DFT results

At the RPBE on r2SCAN geometries level, the recoil ejection of Hf from the surface of m-HfO₂(1̄11) surface, modified from bare by replacing O with 2 F (3.1 nm⁻²) (0 K, 1.31 nm² cell, Hf kicked outward along the normal, 4 Hf-O and 3 Hf-F bonds to the surface, 1.78 Å below the topmost atom) (remark: not checked against measurements) shows a rigid dissociation energy for loss of neutral Hf (no atoms relaxed) of 23.42 eV.
According to RPBE, a tungsten substitutional (W(Fe)) in bcc iron in Im3̄m, #229 (remark: this method missed its lab check) has a ΔE^f (hydrostatic, ΔV/V_0 = -1.5%) of 110 meV, a ΔE^f (hydrostatic, ΔV/V_0 = +1.5%) of -103 meV, a change in defect formation energy at -2% biaxial strain in the (110) plane of 197 meV, a change in defect formation energy at +2% biaxial strain in the (110) plane of -119 meV, a ΔE^f (σ ∥ [100], ε = -1%) of 23 meV and a ΔE^f (σ ∥ [100], ε = +1%) of -20 meV.
At the HSE06 on r2SCAN geometries level, a Zn atom (bonded to 3 O; 2.91 Å from the defect) at interstitial H (charge +1; as a hydroxyl; nearest metals Zn at 2.4 Å, Zn at 2.5 Å, Zn at 2.6 Å, Zn at 2.6 Å and Ga at 2.8 Å) in gallium zinc oxide (amorphous, 1 Ga per 5 Zn) (remark: such values missed their lab check; a learned potential made the glass) shows a ⁶⁷Zn C_Q of 52.3 MHz.
At the RPBE//rev-vdW-DF2 level, the reaction Rh(C2H4)2(acac)* → Rh(CH3C(O)CHC(CH2)O)(C2H4)2* + H* on Rh(111) precovered with 11.4 Al per nm² (1.57 nm² cell, acac: acetylacetonate) (remark: the surface itself rearranges; it may split as it lands; the layer has a lower arrangement that the search missed; the barrier may be far too high, as the path may not begin at the reactant's lowest pose; the search may have missed a lower arrangement of the layer) shows a reaction barrier measured from the adsorbed reactant of 1.84 eV.
At the ωB97M-V/SMD//B3LYP-D4 level, the second transition state for In–O bond cleavage in the In₂O₃ cluster model In(OH)₂(H₂O)-OIn(OH)₂(H₂O) by HF and H₃O⁺ in aqueous solution (3 further explicit waters, etchant at 1 mol/L, its parts already together, a path on which the metal first binds the new group; at this point: 2 H transfers) shows an In-O Wiberg bond order (bond to the leaving group) of 0.25, a partial charge on the central In from IAO population analysis of 1.64 e and an IAO-derived partial atomic charge on the O being displaced of -0.76 e.
According to harmonic transition-state theory on rev-vdW-DF2, the reaction SiH3N(CH3)2* → N(CH3)2* + SiH3* on Si-terminated IrSi(011) (axes b < a < c) precovered with 2.5 CH2CHCH2 per nm² (surface cell area 1.57 nm²) (remark: this method missed its lab check on clean surfaces' barriers; the layer rearranges into a higher form than its reference, and a lower one may exist; it may split as it lands; the path may rise further; only an estimate, as no saddle converged; may be too fast, as any rise to the separated fragments isn't counted) has a decadic logarithm of the forward rate coefficient in s⁻¹ at 200 °C of 9.2, a decadic logarithm of the forward rate coefficient in s⁻¹ at 300 °C of 9.8 and a decadic logarithm of the forward rate coefficient in s⁻¹ at 400 °C of 10.2.
According to HSE06-D3(BJ)//r2SCAN+rVV10, the reaction Zr* + 4 F* + 2 N2H4(g) → Zr vacancy + ZrF4(N2H4)2(g) at a top Zr atom (originally bonded to 6 F) on β-ZrF₄(100) surface (1.54 nm² surface cell) (remark: not checked against measurements) has an overall reaction energy per removed atom of 1.05 eV.
According to HSE, a germanium vacancy (V(Ge)) in α-quartz germanium dioxide in P3₁21, #152 (μ_tot(q = -2) = 0 μB, μ_tot(q = -3) = 1 μB, q = -2 in a metastable atomic configuration) (remark: a lower electronic state was found; one charge is never the lowest (negative U); an unsure charge correction; one vibration describes it poorly; such barriers missed their lab check, and real ones can be far lower) has an electron capture barrier E_b (classical, CCD, initial charge state q = -2) of 1.16 eV and a classical thermal barrier for hole capture from the 1D configuration-coordinate model, starting charge state -3 of 0.12 eV.
At the optB88-vdW//rev-vdW-DF2 level, Zn(C₂H₅)₂ adsorbed at Ir(111) with 2.5 nm⁻² of pre-adsorbed Me-amd (1.61 nm² cell, Me-amd: N,N'-dimethylacetamidinate) (remark: the same calculation in rev-vdW-DF2 missed its lab check on clean surfaces; an adsorbed state may be short-lived; it may split as it lands; the clean surface's cell may differ in width) shows a shift in adsorption energy vs. the clean surface (positive if weaker) of 0.51 eV.
According to r2SCAN ΔSCF on r2SCAN+rVV10 geometries, an N atom (bonded to 2 C and Zr, and to Zr of the surface; one of 2 alike) of intact adsorbed Zr(NMe2)4 on hydroxylated monoclinic ZrO₂(1̄11) surface (4.5 bridging OH/nm²) (adsorbed at an areal density of 0.75/nm²) (remark: not checked against measurements; a bond of the surface opens) has a N 1s BE shift vs. N bonded to 2 C and Zr in TDMAZ vapor of -0.45 eV, a N 1s core-level shift excluding final-state screening (vs. N coordinated to 2 C and one Zr in Zr(NMe2)4 gas) of 0.66 eV and a final-state (screening) part of the N 1s shift relative to N bonded to 2 C and Zr in gaseous Zr(NMe2)4 of -1.11 eV.
According to rev-vdW-DF2//r2SCAN+rVV10, the reaction PH2C(CH3)3(g) → PH2* + C(CH3)3* (dissociative adsorption; PH2 goes to the Si rest atom and C(CH3)3 to the Si adatom) at an adatom and the nearest rest atom (bare Si and bare Si) on clean Si(111)-2×2 with adatoms (1.54 nm² cell) (remark: not checked against measurements; the surface has already gained unpaired spins) has an E_ads before reaction (negative = bound) of -0.95 eV.
At the optB86b-vdW on r2SCAN geometries level, bismuth diffusion by exchange with a vacancy in hexagonal niobium disilicide (NbSi₂) in P6₂22, #180 (substitutional on the Si site, paired with a Si vacancy, chemical potentials limited by the elemental phases or spontaneous vacancy formation, competing compounds neglected) (remark: the same calculation in r2SCAN missed its lab check; diffusion in real samples may be far faster) shows an activation energy of diffusion with equilibrium vacancies, Nb-rich of 2.03 eV and an activation energy of diffusion with equilibrium vacancies, Si-rich of 2.83 eV.